First-principles data

[Stillinger-Weber (force field)] ordered Hg0.5Zn0.5S (P3m1, no. 156) (remark: without LO-TO splitting): highest zone-center phonon = 451 cm-1
[PBEsol+D3] BaSe2S (P-421m): lowest optical phonon at the zone centre (negative if imaginary) = 62.65 cm⁻¹
[MACE-MPA-0 (machine-learned potential)] Ti5Mo3 (Im-3m): bulk modulus = 106 GPa
[ωB97X] BeZn3S4 (I-42m) (remark: doubtful: it includes the strain energy of another functional's geometry): energy relative to the P-43m structure = -8.22 meV/atom